First-principles data

HSE06 run on C_O + H near the a-Al₂O₃/bixbyite-In₂O₃(001) interface, in bixbyite In₂O₃, 2.5 Å from interface 1 (remark: one site in one model; the passivant doesn't stay bonded at the defect; includes a wider rearrangement of the stack; an unsure charge correction; its depth differs with its charge; this method missed its lab check) finished: transition level above valence band of bixbyite In2O3 (+7/+3) = 2.49 eV